First-principles data

a learned potential, on slabs that it relaxed and DFT didn't gives RbSc9Zr4O2 in P-6m2 a share of the equilibrium shape on its main form of face, from slabs that a learned potential relaxed and DFT didn't of 84 %, an elongation of the equilibrium shape, from slabs that a learned potential relaxed and DFT didn't of 1 and a sphericity of the equilibrium shape, from slabs that a learned potential relaxed and DFT didn't of 0.46.
a learned potential, on slabs that it relaxed and DFT didn't predicts that KHf3O2N2 in R-3m has a share of the equilibrium shape on its main form of face, from slabs that a learned potential relaxed and DFT didn't of 59 %, an elongation of the equilibrium shape, from slabs that a learned potential relaxed and DFT didn't of 1 and a sphericity of the equilibrium shape, from slabs that a learned potential relaxed and DFT didn't of 0.71.